DFT results

Crystal & Symmetry & Functional & Debye temperature Θ_D from the average sound velocity [K] \\
\hline
MgLuNO & P4/mmm & DFT (LDA) & 595.2 \\
SrCaMgGa & F-43m & DFT-PBEsol & 259.6 \\
GdLaON & P2/m & SevenNet-l3i5 (machine-learned potential) & 358.9 \\
ordered Sn0.2Ge0.8 & R3m & DFT-PBEsol & 291.5 \\
ordered TiSi0.5Sn0.5 & I-4m2 & DFT-HSE06 & 446.2 \\
SrInAlTe4 & P4/nbm & DFT-PBEsol & 172.5 \\
GaGeSb & P-3m1 & DFT-HSE06 & 287.9 \\
Hf2NbAl & P4/mmm & DFT-PBEsol & 271.6 \\